Calculated properties

amorphous Al2O3, reaction Al-O + H2 → Al-H + H-O of one molecule with one Al-O bond, at one 1.83 Å bond picked for a low transition state and for a low product, with the attacked Al bonded to 5 O, and the leaving O to 3 Al at angles of 118° and 148° to the bond, at the transition state | r²SCAN+rVV10 (remark: a learned potential made the glass; other bonds change too) | partial charge of the attacked aluminum from Bader analysis 2.50 e | q_Bader(leaving O) -1.55 e | atoms-in-molecules (AIM) net charge of the molecule's attacking hydrogen -0.51 e | Bader charge of the transferred hydrogen 0.40 e